Computed values

La$_{6}$RuGe$_{2}$ in P$\bar{6}$2m was studied in r2SCAN, where its average Bader charge of La equals 0.98 e, its average Bader charge of Ru equals -2.06 e and its average Bader charge of Ge equals -1.90 e.